Al2SSeTe (space group P1), P1 ordered phase, 62% dissimilar pairs by PET-OMat-S (machine-learned potential) => bulk modulus B0 25 GPa
TiAg2Al5 (space group I4/mmm) by DFT (PBEsol) => bulk modulus B0 109 GPa
SiSeS (space group P-4m2), on the lattice of GeSeS by r2SCAN+D3(BJ) => bulk modulus B0 26 GPa
TaNb2WC4 (space group R3m), using the ZrNb2WC4 cell parameters by PET-OMAD-S (machine-learned potential) => bulk modulus B0 268 GPa
Ni3AgCu2Al2 (space group Pmmm) by DFT (r2SCAN) => bulk modulus B0 168 GPa
CrFe5Al2 (space group I4/mmm) by DFT (PBEsol) => bulk modulus B0 222 GPa
Ti5WCo4 (space group P4/mmm) by EAM (force field) => bulk modulus B0 143 GPa
zinc-blende cuprous chloride by DFT (r2SCAN) => bulk modulus B0 57 GPa; vs lab value: bulk modulus 39.3 GPa (sphalerite)
Ga3S4 (space group C2/m) by DFT (PBEsol) => bulk modulus B0 66 GPa
Ti4SnC2Se (space group P-6m2) by PET-OMAD-S (machine-learned potential) => bulk modulus B0 146 GPa
IrCoZn6 (space group Pmm2) by DFT (PBEsol) => bulk modulus B0 151 GPa
Nb5WCo4 (space group P4/mmm) by DFT (PBEsol) => bulk modulus B0 228 GPa
Sr3Ga (space group P4/mmm) by PET-OMat-S (machine-learned potential) => bulk modulus B0 16 GPa
Cd2SeTe (space group P3m1) by SG4 => bulk modulus B0 45 GPa
ZrBi2Sb (space group Cmc2_1) by DFT (r2SCAN) => bulk modulus B0 69 GPa
YGaF6 (space group Fm-3m) by hybrid DFT (HSE06) => bulk modulus B0 95 GPa
MgSc2ZrO6 (space group R3) by DFT (PBEsol) => bulk modulus B0 170 GPa
Rh5CuAl6 (space group Cmmm) by SevenNet-l3i5 (machine-learned potential) => bulk modulus B0 188 GPa
Nb2WRu4Co (space group C2/m) by PET-OMat-S (machine-learned potential) => bulk modulus B0 248 GPa
CoCuP (space group F-43m), on the lattice of CoCuAs by DFT (PBEsol) => bulk modulus B0 96 GPa
In2BiSe (space group P4/mmm) by DFT (PBEsol) => bulk modulus B0 54 GPa
Sr3Bi2 (tristrontium dibismuthide) (space group R-3c) by PET-MAD-S 1.6 (machine-learned potential) => bulk modulus B0 27 GPa
NaHg2GaS4 (space group I-42m), using the AgHg2GaS4 cell parameters by PET-MAD-S 1.6 (machine-learned potential) => bulk modulus B0 58 GPa
KBaSb (space group F-43m) by CAM-B3LYP => bulk modulus B0 21 GPa